First-principles data

Ag2BeSiTe4 (I-42m), (001) face by r2SCAN → surface energy 0.38 J/m²